compound & space group & system & functional & remark & γ$_{surf}$ [J/m2] \\
\hline
BaAuGe$_{3}$ & I4mm & (112) face & r2SCAN+rVV10 & - & 0.82 \\
RbCu$_{2}$Si & R-3m & (0001) face & r2SCAN+rVV10 & - & 0.51 \\
Ba$_{4}$CuGaSi$_{2}$ & Amm2 & (001) face & r2SCAN+rVV10 & - & 0.38 \\
orthorhombic LaInO3 & Pnma & (001) surface & r2SCAN+rVV10 & - & 1.43 \\
demicheleite-(Br) (bismuth sulfobromide) & - & (201) face & r2SCAN+rVV10 & - & 0.28 \\
Ca$_{6}$GaBiO$_{2}$ & Fm-3m & (100) face & r2SCAN & - & 0.85 \\
Zr3Cu4Ge4 & Immm & (015) surface & r2SCAN & - & 1.47 \\
Cu$_{2}$ZrGa & Fm-3m & (311) face & PBE & - & 1.52 \\
AcPdN & P4$_{2}$/mmc & (001) face & r2SCAN & - & 0.99 \\
Ba$_{2}$MgGe$_{2}$ & P4/mbm & (110) face & r2SCAN & - & 0.51 \\
Pd$_{8}$P & P4/nmm & (100) face & r2SCAN & - & 1.58 \\
strontium disilicide (SrSi$_{2}$) & P-3m1 & (11-20) face & PBE & - & 0.60 \\
FeTiTe & F-43m & (111) surface, no spin & r2SCAN+rVV10 & may be polar & 1.92 \\
delafossite silver gallium oxide & R-3m & (01-12) face & r2SCAN+rVV10 & - & 1.04 \\
YZr$_{2}$Mo$_{6}$ & P-3m1 & (0001) face & PBE & - & 1.86 \\
BaSn & Cmcm & (010) surface & PBE & - & 0.25 \\
TlCd$_{2}$Cl$_{7}$ & R-3m & (0001) face & r2SCAN+rVV10 & - & 0.14 \\
dinickel silicide (Ni$_{2}$Si) & Pnma & (112) face, ISPIN = 1 & r2SCAN & - & 2.07 \\
KCoS2 & P63/mmc & (10-11) surface, no spin & r2SCAN+rVV10 & perhaps lowered by a distortion & 0.72 \\
CsCl-type LuIr & - & (211) face & r2SCAN & - & 1.99 \\
CsOs$_{2}$B$_{2}$ & I4/mmm & (001) face, alternative termination & r2SCAN+rVV10 & - & 0.86 \\
C1b MgAgAs & - & (331) face & PBE & - & 0.52 \\
cesium nitrite (CsNO$_{2}$) & Imm2 & (100) face & r2SCAN+rVV10 & - & 0.16 \\
BaSn$_{2}$H & P3m1 & (10-11) face & r2SCAN+rVV10 & - & 0.43 \\
MgAu$_{9}$ & P2/m & (001) face & r2SCAN & - & 0.87 \\
KZnAs & P4/nmm & (001) surface & r2SCAN+rVV10 & - & 0.21 \\
WMnB & Pnma & (112) surface & r2SCAN & - & 3.22 \\
Pt$_{3}$Ga$_{7}$ & Im-3m & (321) face & r2SCAN & - & 1.13 \\
RaSeS & C2/m & (201) face & r2SCAN+rVV10 & perhaps lowered by a distortion & 0.40 \\
LiPt$_{3}$B & P-62m & (10-10) face & r2SCAN & - & 1.37 \\
AcPtSn & I4$_{1}$md & (112) face & r2SCAN+rVV10 & - & 0.99 \\
Ca2AcMg4Ge4 & Immm & (001) surface & r2SCAN & - & 0.78 \\